Simulation summary

Within r²SCAN, a (107)-oriented Ag4 Zn3 surface (I4/mmm, #139) is found to have a work function φ of 4.55 eV.